DFT results

Q: What does r2SCAN give for LaAuCd [P-62m]?
A: The modulus of rigidity (G) is 23 GPa and the modulus of elasticity in tension is 63 GPa.

Q: What does PET-MAD, by classical dynamics at 300 K give for AlPO4 [C2] (temperature: 1200)?
A: The linear thermal expansion coefficient at 300 K from molecular dynamics with a universal interatomic potential is -2.3 10⁻⁶/K.

Q: What does r2SCAN+rVV10 give for CsNaBe2O3 [Amm2]?
A: The E_form is -2.25 eV per atom.

Q: What does HSE06 give for AgCdSi3As5 [P1]?
A: The calculated bandgap is 1.14 eV.

Task: estimate the r2SCAN+U result for Na2NiSn2O6 [C2/m] (remark: the magnetic order is undecided).
Answer: max. atomic moment 1.69 μB, saturation magnetisation μ_0M_s 0.17 T and lowest energy among non-FM spin configurations, referenced to FM 0.0 meV per magnetic atom

Task: estimate the r2SCAN+rVV10 result for Na2CuTe2 [I4/mmm].
Answer: total magnetic moment per atom 0.00 Bohr magnetons per atom

Q: What does PBE give for DyPt2In [Fm-3m]?
A: The E_form is -0.90 eV per atom.

Task: estimate the r2SCAN result for Pd2NiSi [Pnma].
Answer: E_form -0.46 eV per atom

Task: estimate the r2SCAN result for LiPt2 [Fd-3m].
Answer: E_form -0.47 eV per atom

Task: estimate the r2SCAN result for TlPtF3 [Pm-3m].
Answer: mean atomic volume 16.6 Å³ per atom

Q: What does r2SCAN+U give for NiMn2F6 [P-1]?
A: The E_form is -2.69 eV per atom.

Q: What does r2SCAN+rVV10 give for Rb2Co3Se4 [Ibam]?
A: The density is 4.88 g/cc, the E_hull (compound itself excluded from the hull) is -35 meV/atom and the cohesion energy is 3.77 eV per atom.

Q: What does r2SCAN+rVV10 give for Ni2CuZn [I4/mmm]?
A: The mean atomic volume is 11.1 Å³ per atom.

Q: What does r2SCAN+D4 give for C12N8S2 [C2/m]?
A: The calculated minimum direct band gap is 1.67 eV.

Q: What does r2SCAN give for MgNi2Ga [Fm-3m]?
A: The density is 7.01 g/cc, the E_hull (compound itself excluded from the hull) is 10 meV/atom, the cohesion energy is 3.77 eV per atom and the N(EF) is 0.56 per eV per atom.

Task: estimate the r2SCANh result for Li2BaSrP2 [P-3m1].
Answer: mean atomic volume 23.8 Å³ per atom

Task: estimate the r2SCAN result for BaCaFe4O8 [P-31m].
Answer: max. atomic moment 3.47 μB, saturation magnetisation μ_0M_s 0.00 T and lowest energy among non-FM spin configurations, referenced to FM -451 meV per magnetic atom

Q: What does r2SCAN give for KAuF4 [C2/m]?
A: The total magnetic moment per atom is 0.00 Bohr magnetons per atom.

Task: estimate the r2SCAN+U result for K2Ra2V3F12 [P3m1] (remark: the magnetic order is undecided).
Answer: total magnetic moment per atom 0.16 Bohr magnetons per atom

Q: What does PBEsol give for Heusler Co2TaAl (compare: mixture)?
A: The V0 (PBEsol) is 12.76 Å³ per atom, the energy of formation ΔEf (GGA-PBEsol) is -0.476 eV per atom and the PBEsol max. site moment is 0.99 μB.

Task: estimate the r2SCAN result for La4Pd5Bi4 [P-43m].
Answer: mean atomic volume 26.1 Å³ per atom

Task: estimate the r2SCAN+rVV10 result for Tl2Cu2HfO4 [C2/m].
Answer: density 9.17 g/cc and cohesion energy 5.09 eV per atom

Q: What does r2SCAN give for Pr2PdTiO6 [P21/c] (remark: 4f levels left out)?
A: The calculated bandgap is 1.34 eV.

Task: estimate the r2SCAN result for Sc2Al [P63/mmc].
Answer: E_hull (compound itself excluded from the hull) -19 meV/atom and N(EF) 0.91 per eV per atom